At the r2SCAN+rVV10 level, hexagonal Mo₂GaC (0001) on a t-ZrO₂ (001) substrate shows a shortest film–substrate distance of 2.01 angstrom and a dipole-induced potential shift at the interface of 0.26 eV.

According to r2SCAN+rVV10, cubic CrN (100) on a cubic InP (100) substrate has a work of interfacial separation of 1.18 J m-2, a shortest film–substrate distance of 2.23 angstrom and a dipole-induced potential shift at the interface of -0.24 eV.